{"compound": "SnTe", "space_group": "Cmcm", "system": "-1% uniaxial strain along [100]", "method": "rev-vdW-DF2", "remark": "doubtful", "density of states within about 0.2 eV of the Fermi level [states/eV per atom]": 0.030}
{"compound": "CdP2Ru", "space_group": "R3m", "system": "lattice fixed to that of ZnRuP2", "method": "r²SCAN", "density of states within about 0.2 eV of the Fermi level [states/eV per atom]": 0.796, "mean Fermi velocity [10⁵ m/s]": 3.949}
{"compound": "L10 FeNi", "space_group": "P4/mmm", "system": "+1% isotropic strain within the (001) plane", "method": "EAM (force field)", "energy relative to the unstrained cell [meV/atom]": 0.984, "mean in-plane stress, positive in tension [GPa]": 1.453}
{"compound": "CaLaO4Sc", "space_group": "I4mm", "method": "r²SCAN", "volume [Å³/atom]": 14.8}
{"compound": "CrN3Sr3", "space_group": "P63/m", "system": "+3% [1-100] uniaxial strain, lateral dimensions fixed", "method": "PET-OMat-S (machine-learned potential)", "energy relative to the unstrained cell [meV/atom]": 2.833, "uniaxial stress, positive in tension [GPa]": 1.356}
{"compound": "α-NiS", "space_group": "P63/mmc", "method": "r²SCAN", "remark": "doubtful", "mean Fermi velocity [10⁵ m/s]": 3.682}
{"compound": "CGeSSi", "system": "nanosheet", "method": "rev-vdW-DF2", "remark": "doubtful", "electron affinity [eV]": 3.49}
{"compound": "Co2Ni2Pt", "space_group": "R3m", "method": "PET-OMat-S (machine-learned potential)", "formation energy [eV/atom]": 0.04}
{"compound": "MoS8Ta2W", "space_group": "P3m1", "system": "-1.5% biaxial (0001) strain at constant perpendicular cell length", "method": "r²SCAN", "calculated band gap [eV]": 0.00}
{"compound": "pyrite-type P2Pt", "method": "r²SCAN", "Poisson's ratio (Hill average)": 0.221, "longitudinal speed of sound in a polycrystal [km/s]": 6.369, "transverse speed of sound in a polycrystal [km/s]": 3.813, "elastic Debye temperature [K]": 502.6}
{"compound": "AlAs3In5N3", "space_group": "Cm", "system": "+2.25% [010] uniaxial strain, lateral dimensions fixed", "method": "SevenNet-0 (machine-learned potential)", "energy relative to the unstrained cell [meV/atom]": 2.598, "uniaxial stress, positive in tension [GPa]": 1.744}
{"compound": "NV", "space_group": "P63mc", "system": "+1.5% biaxial (0001) strain at constant perpendicular cell length", "method": "GGA-PBE", "mean distance to the nearest neighbour [Å]": 1.881, "shortest distance from V to its first shell of neighbours [Å]": 1.881, "longest distance from V to its first shell of neighbours [Å]": 1.958}